DFT results

Crystal, Space group, Functional, Result
"SiO2: α-quartz with 2 O added, structure f2001a", -, our DFT code (PBEsol), total energy change from the initial state -2.56 eV
HO–Si(O)(O)–S–Si–SH dimers at +0.5% strain, -, "VASP (PBE, initial state)", shift of the oxygen 1s core level -0.75 eV; Si(2p) core-electron binding energy shift at the right atom 0.94 eV
CsSrF3, R-3c, r2SCAN, net magnetic moment μ 0.00 μB/atom
tetragonal Cs3NbF8, "I-42m, no. 121", r2SCAN, net magnetic moment μ 0.00 μB/atom